Computed values

low-density amorphous InGaZnO₄ (5.24 g/cm³), In atom (bonded to 5 O at 2.07 to 2.25 Å), defect-free, melt-quenched sample 6 by r2SCAN with semicore states (remark: such values missed their lab check, which had only other elements; a learned potential made the glass) => C_Q(¹¹⁵In) -323 MHz